pristine Mo(110), reaction MoO2Cl2 → MoO2Cl* + Cl* at a full inhibitor layer of benzaldehyde (bound by benzaldehyde → C7H5O* + ½ H2; 2.0 per nm²), less one molecule per cell,, 1.54 nm² cell; optB88-vdW//r2SCAN+rVV10 (remark: not checked against measurements); reaction energy to the adsorbed products, relative to the separated reactants -4.46 eV
interstitial O in amorphous In-Ga-Zn-O with an In:Ga:Zn atomic ratio of 4:2:3, at a site where it rests at charge 0 as a peroxide ion, with O bonded to Ga at 1.96 Å, In at 2.19 Å, and O bonded to In at 2.09 Å, Zn at 2.19 Å, In at 2.64 Å; DD-PBE0 (remark: a learned potential made the glass; not checked against measurements, and a related check on crystals missed; one site in one model; includes a lasting rearrangement of the glass); charge-state transition level (0/−2) under the CBM 1.40 eV; charge-state transition level (0/−2) referenced to the VBM 1.82 eV
atomic H adsorbed on Ru(0001) precovered with 0.6 cymene per nm², 1.59 nm² cell, cymene: p-cymene; RPBE//rev-vdW-DF2 (remark: the same calculation in rev-vdW-DF2 missed its lab check on clean surfaces); formation energy w.r.t. H$_2$ gas -0.41 eV
α-cristobalite SiO$_2$(101) slab with single (Q3) silanols at a coverage of 4.9 nm⁻², C atom (in C7H19HfN2O; bonded to 3 H and N; 3.1 Å above the adsorbate-free surface's top heavy atom) of the adsorbed product of the step O-Hf(NEtMe)3* + MeOH → O-Hf(NEtMe)2(OMe)* + HNEtMe (earlier: Hf(NEtMe)4 binds at O-H and loses NEtMe as HNEtMe), coverage 0.61 per nm²; PBEsol ΔSCF on r2SCAN+rVV10 geometries (remark: not checked against measurements; the product may have lower forms); binding-energy offset of the C 1s photoemission line from that of C bonded to one N and 3 H in Hf(NMeEt)4 gas 0.36 eV